rhombohedral InGaZnO4 (R3m) with Si substituting for 11.1% of the In (1.4×10²¹ dopants per cm³), crystalline, separate Ga and Zn layers, periodic dopants (q = 0), undoped r2SCAN cell, w/o SOC | r2SCAN (remark: the same calculation in HSE06 missed its lab check) | Fermi level position above the VBM: 2.942 eV | increase in the optical gap ΔEg,opt: 1.206 eV | conduction-electron optical mass m_opt: 0.476 m_e | Drude plasma frequency: 1.99 eV
O-doped GaN (P63mc, 2.08% of N sites substituted, 9.2×10²⁰ cm⁻³), neutral dopants in a periodic supercell, undoped r2SCAN lattice parameters, without SOC | LAK on r2SCAN geometries (remark: the same calculation in HSE06 missed its lab check) | Fermi level position above the VBM: 3.695 eV | increase in the optical gap ΔEg,opt: 1.151 eV | conduction-electron optical mass m_opt: 0.428 m_e | Drude plasma frequency: 1.72 eV
3C-SiC (F-43m) with As on 6.25% of the Si sites (3.0×10²¹ cm⁻³), periodic array of neutral dopants, at the undoped r2SCAN lattice, no spin-orbit coupling | HSE06 on r2SCAN geometries (remark: this method missed its lab check) | Fermi level position above the VBM: 3.130 eV | conduction-electron optical mass m_opt: 0.404 m_e | Drude plasma frequency: 3.21 eV
GaN (P63mc) with Sn on 2.08% of the Ga sites (9.2×10²⁰ cm⁻³), periodic array of neutral dopants, at the undoped r2SCAN lattice, no spin-orbit coupling | TASK on r2SCAN geometries (remark: the same calculation in HSE06 missed its lab check) | Fermi level position above the VBM: 3.906 eV | increase in the optical gap ΔEg,opt: 1.085 eV | conduction-electron optical mass m_opt: 0.440 m_e | Drude plasma frequency: 1.69 eV
3C-SiC:P (F-43m, [P] = 1.8×10²¹ cm⁻³, 3.7% of Si sites), neutral dopants in a periodic supercell, undoped r2SCAN lattice parameters, without SOC | HSE06 on r2SCAN geometries (remark: this method missed its lab check) | Fermi level position above the VBM: 2.881 eV | conduction-electron optical mass m_opt: 0.367 m_e | Drude plasma frequency: 2.59 eV
Sn-doped In2O3 (Ia-3, 4.8×10²⁰ cm⁻³, 1.56% of In sites substituted), ordered array of neutral impurities, 6 nearest-neighbor O, pure host's r2SCAN lattice, local symmetry -3, spin-orbit coupling neglected | TASK on r2SCAN geometries (remark: the same calculation in HSE06 missed its lab check; another form is close in energy, and other methods may prefer it) | Fermi level position above the VBM: 3.368 eV | increase in the optical gap ΔEg,opt: 0.712 eV | conduction-electron optical mass m_opt: 0.346 m_e | Drude plasma frequency: 1.38 eV
SnO2 (P42/mnm) with F on 3.12% of the O sites (1.7×10²¹ cm⁻³), periodic array of neutral dopants, at the undoped r2SCAN lattice, no spin-orbit coupling | LAK on r2SCAN geometries (remark: the same calculation in HSE06 missed its lab check) | Fermi level position above the VBM: 3.622 eV | increase in the optical gap ΔEg,opt: 1.670 eV | conduction-electron optical mass m_opt: 0.458 m_e | Drude plasma frequency: 2.28 eV
3C-SiC:As (F-43m, [As] = 1.5×10²¹ cm⁻³, 3.12% of C sites), neutral dopants in a periodic supercell, undoped r2SCAN lattice parameters, without SOC | TASK on r2SCAN geometries (remark: the same calculation in HSE06 missed its lab check; the Fermi level is uncertain) | Fermi level position above the VBM: 2.397 eV
P-4m2 phase of Si3Ge in which tellurium substitutes for 12.5% of the germanium atoms (1.5×10²¹ dopants per cm³), non-SOC calculation, ordered alloy host at its undoped r2SCAN lattice constants, periodic neutral impurity array | LAK on r2SCAN geometries (remark: the same calculation in HSE06 missed its lab check; the Fermi level is uncertain; the sampled k-points may miss some valleys) | Fermi level position above the VBM: 1.362 eV
rhombohedral InGaZnO4 (R3m) with Ge substituting for 11.1% of the Zn (1.4×10²¹ dopants per cm³), crystalline, separate Ga and Zn layers, periodic dopants (q = 0), undoped r2SCAN cell, w/o SOC | LAK on r2SCAN geometries (remark: the same calculation in HSE06 missed its lab check) | Fermi level position above the VBM: 3.816 eV | increase in the optical gap ΔEg,opt: 1.841 eV | conduction-electron optical mass m_opt: 0.601 m_e | Drude plasma frequency: 2.50 eV
InP (F-43m) with Si replacing 3.7% of the In atoms (7.3×10²⁰ cm⁻³), periodic dopant array, charge state q = 0, cell fixed to the undoped r2SCAN+rVV10 lattice, no SOC | r2SCAN (remark: the same calculation in HSE06 missed its lab check; the band is ill-defined at some k-points; the Fermi level is uncertain; the sampled k-points may miss some valleys) | Fermi level position above the VBM: 1.915 eV | increase in the optical gap ΔEg,opt: 0.926 eV
rhombohedral InGaZnO4 (R3m) with Sn substituting for 11.1% of the Ga (1.4×10²¹ dopants per cm³), crystalline, separate Ga and Zn layers, periodic dopants (q = 0), undoped r2SCAN cell, w/o SOC | r2SCAN (remark: the same calculation in HSE06 missed its lab check) | Fermi level position above the VBM: 2.898 eV | increase in the optical gap ΔEg,opt: 1.162 eV | conduction-electron optical mass m_opt: 0.472 m_e | Drude plasma frequency: 1.99 eV